Computed values

With r2SCAN+rVV10, we obtain for InAs2Se6 [C2/c] an elastic constant C$_{11}$ of 52.3 GPa, an elastic constant C$_{12}$ of 20.6 GPa, an elastic constant C$_{13}$ of 13.3 GPa, an elastic constant C$_{22}$ of 24.6 GPa, an elastic constant C$_{23}$ of 5.3 GPa and an elastic constant C$_{33}$ of 23.7 GPa. With DFT (r2SCAN), we obtain for HfCo$_{3}$B$_{2}$ [P6/mmm] an elastic constant C$_{11}$ of 511 GPa, an elastic constant C$_{12}$ of 122 GPa, an elastic constant C$_{13}$ of 178 GPa, an elastic constant C$_{33}$ of 480 GPa and an elastic constant C$_{44}$ of 176 GPa. With r2SCAN+rVV10, we obtain for K2 S3 U1 [C2/m] an elastic constant C$_{46}$ of 8.9 GPa. With DFT (r2SCAN), we obtain for Ni3Cu2Al2 [C2/m] an elastic constant C$_{44}$ of 98.5 GPa, an elastic constant C$_{55}$ of 58.3 GPa, an elastic constant C$_{66}$ of 118 GPa, an elastic constant C$_{15}$ of -53.3 GPa, an elastic constant C$_{25}$ of 9.1 GPa and an elastic constant C$_{35}$ of 38.0 GPa. Calculations on Mg$_{2}$ScNbO$_{6}$ [R3] with DFT (r2SCAN) yield an elastic constant C$_{11}$ of 305 GPa, an elastic constant C$_{12}$ of 126 GPa, an elastic constant C$_{13}$ of 97.7 GPa, an elastic constant C$_{33}$ of 270 GPa, an elastic constant C$_{44}$ of 87.5 GPa and an elastic constant C$_{14}$ of 9.5 GPa. With r2SCAN+U, we obtain for La$_{2}$ZnNiO$_{6}$ [C2/m] (remark: elastically unstable) an elastic constant C$_{46}$ of -38.0 GPa. With r2SCAN+rVV10, we obtain for In$_{3}$SnBi [P2$_{1}$/m] an elastic constant C$_{46}$ of 0.5 GPa. Calculations on SrIr2GaSi [P4/nmm] with DFT (r2SCAN) yield an elastic constant C$_{11}$ of 224 GPa, an elastic constant C$_{12}$ of 102 GPa, an elastic constant C$_{13}$ of 111 GPa, an elastic constant C$_{33}$ of 213 GPa, an elastic constant C$_{44}$ of 62.6 GPa and an elastic constant C$_{66}$ of 77.8 GPa. Calculations on Ba$_{5}$Ir$_{2}$ [C2/c] with DFT (r2SCAN) yield an elastic constant C$_{46}$ of 0.7 GPa. With r2SCAN+rVV10, we obtain for C$_{10}$H$_{11}$NO$_{2}$ [P2$_{1}$] an elastic constant C$_{11}$ of 18.9 GPa, an elastic constant C$_{12}$ of 9.1 GPa, an elastic constant C$_{13}$ of 11.5 GPa, an elastic constant C$_{22}$ of 22.4 GPa, an elastic constant C$_{23}$ of 10.3 GPa and an elastic constant C$_{33}$ of 20.2 GPa. Calculations on Y$_{2}$Au$_{4}$GaAl$_{3}$ [P-4m2] with DFT (r2SCAN) yield an elastic constant C$_{11}$ of 161 GPa, an elastic constant C$_{12}$ of 72.6 GPa, an elastic constant C$_{13}$ of 96.1 GPa, an elastic constant C$_{33}$ of 161 GPa, an elastic constant C$_{44}$ of 43.1 GPa and an elastic constant C$_{66}$ of 31.2 GPa. With DFT (r2SCAN), we obtain for YB$_{2}$C [Pbam] an elastic constant C$_{44}$ of 136 GPa, an elastic constant C$_{55}$ of 112 GPa and an elastic constant C$_{66}$ of 164 GPa.